- KIn2TaSe4 (space group I-42m): WC calculated band gap 1.47 eV
- ordered SnSe0.25Te1.75 (space group Cm): HSE12s calculated band gap 0.00 eV
- B2CSe (space group I-42d), on the lattice of B2CS: HSE06 calculated band gap 1.50 eV
- Ti3RuCoCu (space group P4mm): AM05 calculated band gap 0.00 eV